DFT results

LAK on r2SCAN geometries run on In2O3 (Ia-3) doped with rhenium to 9.5×10²⁰ cm⁻³ (3.12% of the indium sites), charge-neutral periodic doping, site bonded to 6 oxygen atoms, cell fixed to the undoped r2SCAN lattice, dopant site symmetry -3, no spin-orbit interaction (remark: not checked against measurements) finished: band velocity at the Fermi surface normalized to the undoped band's (corrected for the dopant array's band folding) = 0.97, Bloch character of the unfolded band at the Fermi energy = 97 %, Re-derived fraction of the band at the Fermi level E_F = 1.8 %, percentage contribution of the replaced atom to the undoped band at the Fermi level = 1.8 %
TASK on r2SCAN geometries run on AlSb (F-43m) with Cd on 3.12% of the Al sites (5.4×10²⁰ cm⁻³), periodic array of neutral dopants, at the undoped r2SCAN+rVV10 lattice, no spin-orbit coupling (remark: not checked against measurements) finished: band velocity at the Fermi surface normalized to the undoped band's (corrected for the dopant array's band folding) = 0.97, Bloch character of the unfolded band at the Fermi energy = 80 %, Cd-derived fraction of the band at the Fermi level E_F = 3.5 %, percentage contribution of the replaced atom to the undoped band at the Fermi level = 0.4 %
HSE06 on r2SCAN geometries run on 0.781 at.% Ti-substituted Si (Fd-3m, impurity density 3.9×10²⁰ cm⁻³), neutral dopants arranged periodically, fixed undoped r2SCAN cell, without spin-orbit interaction (remark: not checked against measurements) finished: relative conduction band velocity at E_F assuming one electron per dopant (doped over undoped, with the dopant-array band-folding correction) = 0.95, unfolded conduction band (CB) weight at the Fermi level for an electron density equal to the dopant density = 78 %, Ti-projected weight of the conduction band at the E_F expected for one electron per dopant = 22 %, conduction-band character from the original atom on the dopant site before substitution, at the one-electron-per-dopant Fermi level = 0.8 %
LAK on r2SCAN+rVV10 geometries run on 2H-WS2 (space group P63/mmc) with Cl replacing 1.56% of the S atoms (5.7×10²⁰ cm⁻³), bulk layered material, dopants in the neutral charge state, periodically repeated, pristine-host r2SCAN+rVV10 cell, Cs (m) point symmetry at the dopant site, without SOC (remark: not checked against measurements; another form is close in energy, and other methods may prefer it) finished: relative conduction band velocity at E_F assuming one electron per dopant (doped over undoped, with the dopant-array band-folding correction) = 0.91, unfolded conduction band (CB) weight at the Fermi level for an electron density equal to the dopant density = 92 %, Cl-projected weight of the conduction band at the E_F expected for one electron per dopant = 1.2 %, conduction-band character from the original atom on the dopant site before substitution, at the one-electron-per-dopant Fermi level = 0.3 %
LAK on r2SCAN geometries run on In2O3 (Ia-3) doped with selenium to 9.5×10²⁰ cm⁻³ (2.08% of the oxygen sites), neutral dopants arranged periodically, fixed undoped r2SCAN cell, without spin-orbit interaction (remark: not checked against measurements) finished: relative conduction band velocity at E_F assuming one electron per dopant (doped over undoped, with the dopant-array band-folding correction) = 1, unfolded conduction band (CB) weight at the Fermi level for an electron density equal to the dopant density = 96 %, Se-projected weight of the conduction band at the E_F expected for one electron per dopant = 1.4 %, conduction-band character from the original atom on the dopant site before substitution, at the one-electron-per-dopant Fermi level = 0.9 %
TASK on r2SCAN geometries run on Se-doped InN (P63mc, 2.78% of N sites substituted, 8.9×10²⁰ cm⁻³), neutral dopants arranged periodically, fixed undoped r2SCAN cell, without spin-orbit interaction (remark: not checked against measurements) finished: band velocity at the Fermi surface normalized to the undoped band's (corrected for the dopant array's band folding) = 1, Bloch character of the unfolded band at the Fermi energy = 97 %, Se-derived fraction of the band at the Fermi level E_F = 1.0 %, percentage contribution of the replaced atom to the undoped band at the Fermi level = 1.7 %
r2SCAN run on Zn2SnO4 (P4122) doped with 3.1×10^21 cm^-3 Ta on Sn sites (25% substitution), neutral dopants arranged periodically, fixed undoped r2SCAN cell, without spin-orbit interaction (remark: not checked against measurements; the mass is rough, as the band is strongly mixed) finished: band velocity at the Fermi surface normalized to the undoped band's (corrected for the dopant array's band folding) = 0.78